Simulation summary

Calculations on a (001) film of Fe2Pd8Au (about 12 Å thick (on the ordered crystal's own axes), with Cu for the outermost Pd) with HSE06 (remark: doubtful: the cells may be in different spin or electronic states, so their differences needn't come from the stated change) yield a total magnetic moment per atom of 0.79 μB per atom. With HSEsol, we obtain for Pt3LaB [P4mm] an elastic constant C33 of 280.1 GPa, an elastic constant C44 of 59.55 GPa and a Poisson's ratio (Hill) of 0.337.